Calculated properties

orthorhombic manganese(II) selenide (No. 26), uniaxially strained by -3% along [100] by DFT-LDA => longest distance from Se to its first shell of neighbours 2.410 Å, mean transverse strain 1.069 %
monoclinic MnO6Se2 (No. 14), uniaxially strained by -1.5% along [001] by r2SCAN meta-GGA => longest distance from Se to its first shell of neighbours 1.736 Å, mean transverse strain 0.585 %
monoclinic BiSe4Ta (No. 8), ε_biax = -1% in the (100) plane by PBE+D3(BJ) => longest distance from Se to its first shell of neighbours 2.885 Å, strain normal to the (100) plane 0.864 %
monoclinic Hf3Se8Zr (No. 12), ε_biax = -2.4% in the (100) plane by PBE+D3(BJ) => longest distance from Se to its first shell of neighbours 2.668 Å, strain normal to the (100) plane 0.877 %
orthorhombic CrSe4V (No. 74) by DFT (PBE) => longest distance from Se to its first shell of neighbours 2.510 Å
monoclinic S2Se2TiZr (No. 6), ε_biax = +2.4% in the (100) plane by PBE+D3(BJ) => longest distance from Se to its first shell of neighbours 2.698 Å, strain normal to the (100) plane -1.192 %
monoclinic selenium disulfide (No. 5), under 4 GPa by PBE+D3(BJ) => longest distance from Se to its first shell of neighbours 2.446 Å, change in volume -15.79 %
ReSSe (P-1), -2% biaxial strain in the (001) plane by PBE+D3(BJ) => longest distance from Se to its first shell of neighbours 2.595 Å, strain normal to the (001) plane 2.073 %